Computed values

Crystal	Symmetry	Method	E_form [eV atom⁻¹]
LaLuAl2O6	#164	MACE-MPA-0+D3(BJ) (machine-learned potential)	-3.41